DFT results

LiPu₄Tl₅ (space group P4/mmm, #123) / r²SCAN / Fermi-level density of states: 1.09 per eV per atom
HfTi₂NiCu₂Al₃ (space group Amm2, #38) / r²SCAN / Fermi-level density of states: 0.42 per eV per atom
ZrVFe (space group Amm2, #38) / r²SCAN / Fermi-level density of states: 0.76 per eV per atom
BaPd2In (space group P63/mmc) / r²SCAN / Fermi-level density of states: 0.51 per eV per atom
Ba₂Pt₆SnAs (space group C2/m, #12) / r²SCAN / Fermi-level density of states: 0.32 per eV per atom
Mn₂NiPd₅ (space group I4/mmm, #139) / r²SCAN / Fermi-level density of states: 0.65 per eV per atom
V4Mn3Co (space group Pmmm) / r²SCAN / Fermi-level density of states: 0.53 per eV per atom
Fe₂RuGa (space group F4̄3m, #216) / r²SCAN / Fermi-level density of states: 0.57 per eV per atom